Calculated properties

We ran r2SCAN with HSE06 band edges on Cr on Mg's site in Mg6SeS5 in C2/m (site 4i at 0.26 0 0.75) and found that its zero-phonon line for hole capture in charge state 0 is 1.93 eV, its relaxation energy for hole capture in charge state 0 is 0.79 eV, its average phonon energy ⟨ħω⟩ for hole trapping at a defect of charge 0 is 33 meV, its Huang–Rhys factor S (lower bound, hole capture, q = 0) is 24.0, its classical hole capture barrier (q = 0) is 0.42 eV and its peak emission energy Eem for hole capture at charge 0 (if radiative) is 1.15 eV.
When the (010) surface of La2MgO4 (lanthanum magnesium oxide) in No. 64 (O termination above La, from the bulk band edges) is calculated with DFT-r2SCAN, the EA is 0.88 eV.
When a Mg antisite on the As site (Mg_As) in MgRbAsI6 in No. 149 (host decomposition products as atomic reservoirs) is calculated with r2SCAN+rVV10 with HSE06 band edges (remark: further charges may be stable), the defect formation energy at the valence band maximum (q = 0) is 0.48 eV and the defect formation energy at the valence band maximum (q = -1) is 1.73 eV.
When Mg incorporated on the In sublattice next to Zn incorporated on the In sublattice (Mg_In–Zn_In) in bixbyite In2O3 in No. 206 is calculated with DFT-r2SCAN, the charge-state transition level (0/2-) referenced to the VBM is 0.92 eV.